DFT results

We ran PBEsol on Fe2CoPt7Ni4 intermetallic [P4mm] and found that its density of states within about 0.4 eV of the Fermi level is 1.250 states/eV per atom, its spin polarisation near the Fermi level is -33.95 % and its largest spin moment on one atom is 2.873 μB. When a Se-on-Br substitution (SeBr) in K2PtBr4 (potassium bromoplatinite) [P4/mmm] (1 of 16 replaced) is calculated with HSE06, the calculated widest gap near the Fermi level is 1.360 eV, the calculated gap between filled and empty levels is 1.360 eV and the net spin moment of the cell is 1 μB. We ran PET-OMAD-S (machine-learned potential) on Hf3Zr3GaSb2 (hafnium zirconium gallium antimonide) [P-62m] (remark: without LO-TO splitting) and found that its highest zone-center phonon frequency is 261 cm⁻¹. When Mn2Ge (manganese germanide) [Fmmm] is calculated with r2SCAN, the spin polarisation near the Fermi level is -41.67 % and the largest spin moment on one atom is 3.942 μB.